First-principles data

| crystal | space group | case | method | remark | result |
|---|---|---|---|---|---|
| rhombohedral BTO | - | +2% uniaxial deformation along [0001] | PBE | - | strain energy 2.783 meV/atom; axial stress under uniaxial loading (tensile positive) 3.489 GPa |
| NiZnSn2 | P-3m1 | (0001) biaxial strain, ε = -1% | SevenNet-l3i5 (machine-learned potential) | - | strain energy 1.345 meV/atom; half-trace of the in-plane stress tensor (compression negative) -1.087 GPa |
| Sn3SeTe2 | P-3m1 | (0001) biaxial strain, ε = -1.2% | PBEsol | - | strain energy 1.884 meV/atom; half-trace of the in-plane stress tensor (compression negative) -0.860 GPa |
| Sb2AsPO10 | C2 | +1.5% uniaxial deformation along [001] | PBE | - | strain energy 1.832 meV/atom; axial stress under uniaxial loading (tensile positive) 3.224 GPa |
| SnSi3Ge4 | R3m | (10-10) biaxial strain, ε = -2.4% | SevenNet-0 (machine-learned potential) | - | strain energy 8.003 meV/atom; half-trace of the in-plane stress tensor (compression negative) -2.297 GPa |
| Li4TaBiV2O12 | R3 | +2.4% biaxial strain in the (0001) plane | optB88-vdW | doubtful: it includes the strain energy of another functional's geometry | strain energy 1.072 meV/atom |
| HfSnO4 | P-3m1 | (0001) biaxial strain, ε = -2% | LDA | - | strain energy 14.59 meV/atom; half-trace of the in-plane stress tensor (compression negative) -9.278 GPa |
| Pd2Ni2GeSi3 | Pm | under +3% shear between [010] and [100] | SevenNet-0 (machine-learned potential) | doubtful: it relaxed to a cell whose proportions differ from the given one's by over 8% | strain energy 2.334 meV/atom; shearing stress (τ) 1.774 GPa |
| Zr2N2O | P1 | -3% uniaxial deformation along [001] | PBE | - | strain energy 7.370 meV/atom; axial stress under uniaxial loading (tensile positive) -5.890 GPa |
| GeSi3O8 | C2 | (100) biaxial strain, ε = -1% | LDA | - | strain energy 0.473 meV/atom; half-trace of the in-plane stress tensor (compression negative) -0.403 GPa |
| Ni3Sn4 | C2/m | -0.5% uniaxial deformation along [010] | PET-MAD-S 1.6 (machine-learned potential) | - | strain energy 0.160 meV/atom; axial stress under uniaxial loading (tensile positive) -0.551 GPa |
| Mo4Se3Te5 | P3m1 | +2.25% shear strain between [1-100] and [0001] | rev-vdW-DF2 | - | strain energy 0.683 meV/atom; shearing stress (τ) 0.336 GPa |